crystal & space group & case & functional & remark & E$_f$ [eV] \\
\hline
RuMgCa$_2$O$_6$ & C2/m & neutral V$_\text{Ru}$, vs. pure elements, 40 atoms/cell & hybrid DFT (HSE06) & doubtful: it includes the strain energy of another functional's geometry & 12.31 \\
Al$_3$Ti$_{10}$Sb$_3$ & P$\bar{6}$2m & neutral Ar$_\text{i}$, vs. pure elements, 32 atoms/cell & hybrid DFT (HSE06) & doubtful: it includes the strain energy of another functional's geometry & 4.50 \\
VRh6Al & P4/mmm & neutral Al-on-V antisite, 32-atom cell, from the pure elements & PET-MAD-S 1.6 (machine-learned potential) & - & -0.23 \\
AuCaF$_4$ & I4/mcm & neutral Ca$_\text{Au}$, vs. pure elements, 24 atoms/cell & DFT (r2SCAN) & - & -9.48 \\
Cu$_5$Pt$_7$ & Pmm2 & neutral H$_\text{i}$, supercell of 36 atoms, under copper-rich conditions & optB86b-vdW & doubtful: it includes the strain energy of another functional's geometry & 0.40 \\
V3W5 & P4/mmm & neutral W vacancy (next to 5 V and 9 W), 32-atom cell, V-rich & DFT (PBEsol) & - & 4.04 \\
AlSeAt & C2/m & neutral At$_\text{i}$, vs. pure elements, 36 atoms/cell & MS-B86bl & doubtful: it includes the strain energy of another functional's geometry & 1.37 \\
In$_2$Ag$_5$Au & Pbam & neutral V$_\text{In}$, vs. pure elements, 32 atoms/cell & DFT (r2SCAN) & - & 0.87 \\
Ga$_6$PAs$_3$Sb$_2$ & C222 & neutral O$_\text{i}$, vs. pure elements, 24 atoms/cell & TM & doubtful: it includes the strain energy of another functional's geometry & -1.69 \\
Al$_2$InBP$_4$ & R3m & neutral O$_\text{i}$, vs. pure elements, 32 atoms/cell & r2SCAN+D3(BJ)-ATM & - & -3.70 \\
In$_5$N$_2$P$_3$ & Cm & neutral V$_\text{In}$ (site 2 of 5), vs. pure elements, 30 atoms/cell & DFT (r2SCAN) & - & 2.95 \\
RbMg4Sb3 & R-3m & neutral Mg vacancy (4-fold site), 32-atom cell, from the pure elements & rSCAN & doubtful: it includes the strain energy of another functional's geometry & 1.94 \\
Al$_9$NiRu$_2$Ti$_4$ & P4mm & neutral V$_\text{Ru}$ (site 1 of 2), vs. pure elements, 32 atoms/cell & PET-MAD-S 1.6 (machine-learned potential) & - & 1.54 \\
theta-CuAl$_2$ & - & neutral Al$_\text{Cu}$, supercell of 24 atoms, under aluminum-rich conditions & DFT-LDA & doubtful: it includes the strain energy of another functional's geometry & 0.25 \\
PdVS$_2$ & P$\bar{6}$m2 & neutral Vac$_\text{S}$, vs. pure elements, 36 atoms/cell & SevenNet-0 (machine-learned potential) & - & 2.14 \\
Ti3Mo3Ge2Si & P31m & neutral Ge vacancy, 27-atom cell, from the pure elements & OFR2 & doubtful: it includes the strain energy of another functional's geometry & 3.15 \\
Zn$_3$Rh$_2$MgSi$_2$ & P3m1 & neutral V$_\text{Zn}$ (next to 4 Rh, 3 Si and 4 Zn), vs. pure elements, 32 atoms/cell & hybrid DFT (HSE06) & doubtful: it includes the strain energy of another functional's geometry & 1.60 \\
Zn$_2$Pt$_2$La & P4/mmm & neutral V$_\text{Pt}$, vs. pure elements, 30 atoms/cell & MACE-MPA-0 (machine-learned potential) & - & 2.06 \\
SrRuIrO6 & P312 & neutral F interstitial, 27-atom cell, from the pure elements & DFT (PBEsol) & - & -0.95 \\
BaFeSi3 & I4mm & neutral Si vacancy (5-fold site), 25-atom cell, from the pure elements & hybrid DFT (HSE06) & doubtful: it includes the strain energy of another functional's geometry & -5.32 \\
In$_2$ZnY & P4/mmm & neutral Y$_\text{In}$, vs. pure elements, 32 atoms/cell & PET-MAD-S 1.6 (machine-learned potential) & - & 0.30 \\
Mg2Rh2Al & P4/mbm & neutral Mg vacancy, 40-atom cell, from the pure elements & DFT (r2SCAN) & - & 2.49 \\
Ga$_2$BaB$_2$O$_7$ & Cmcm & neutral V$_\text{B}$, vs. pure elements, 24 atoms/cell & DFT (r2SCAN) & - & 10.95 \\
Ga$_3$In$_2$N$_5$ & Cm & neutral In$_\text{Ga}$ (site 3 of 3), vs. pure elements, 30 atoms/cell & DFT (PBEsol) & doubtful: it relaxed to a cell whose proportions differ from the given one's by over 8% & 1.08 \\